DFT results

We ran PBEsol on the point defect Ti_V (next to 4 Mo, 4 Pd and 6 V) in tetragonal Mo₂PdV₃ (space group P4/mmm) (1 in every 12 substituted) and found that its energy of substitution is -0.66 eV. We ran PBEsol on the point defect Ta_Nb (site 2 of 5) in monoclinic CCrN₅Nb₅ (space group Pm) (1 in every 10 substituted) (remark: not the ground state) and found that its energy of substitution is 0.07 eV. We ran r²SCAN on the point defect Sn_Sb in hexagonal FeSb₃Zr₅ (space group P6₃/mcm) (1 in every 12 substituted) (remark: doubtful) and found that its energy of substitution is 0.40 eV. When the point defect Zn_Al in tetragonal AlFeO₆Sr₂ (space group P4/mmm) (1 in every 4 substituted) is calculated with HSE06 (remark: doubtful: it includes the strain energy of another functional's geometry), the energy of substitution is 6.49 eV. We ran PBEsol on the point defect Bi_Se in orthorhombic Na₃NbS₂Se₂ (space group Fmm2) (1 in every 8 substituted) and found that its energy of substitution is 3.03 eV. When Pt substituting for Ni (14-fold site) in Ni2Ge (space group P63/mmc) (1 in 24) is calculated with MS-B86bl (remark: doubtful: it includes the strain energy of another functional's geometry), the energy of substitution is 0.03 eV. We ran PBEsol on the point defect W_Al in B2 AlNi (1 in every 16 substituted) and found that its energy of substitution is 2.34 eV. We ran HSE06 on the point defect P_O (site 1 of 3) in gamma-O₅Ti₃ (1 in every 20 substituted) and found that its energy of substitution is 5.93 eV. When the point defect Co_Ni in cubic GaNi₄Sc (space group F-43m) (1 in every 16 substituted) is calculated with PBEsol, the energy of substitution is 0.36 eV. When the point defect Hg_Ga in orthorhombic AlGaPdRu (space group Pmmm) (1 in every 8 substituted) is calculated with r²SCAN, the energy of substitution is 1.86 eV. We ran SevenNet-0+D3(BJ) (machine-learned potential) on the point defect Cl_S (site 2 of 6) in monoclinic Cd₄Mg₃S₆Se (space group Cm) (1 in every 12 substituted) and found that its energy of substitution is -0.46 eV. When Sn substituting for Bi (site 2 of 2) in SrBiO3 (space group C2/c) (1 in 8) is calculated with TM (remark: doubtful: it includes the strain energy of another functional's geometry), the energy of substitution is -1.55 eV.